zinc-blende cadmium telluride
functional: r2SCAN meta-GGA
calculated lowest direct bandgap: 1.165 eV
observed: band gap 1.5 eV (sphalerite, at Γ)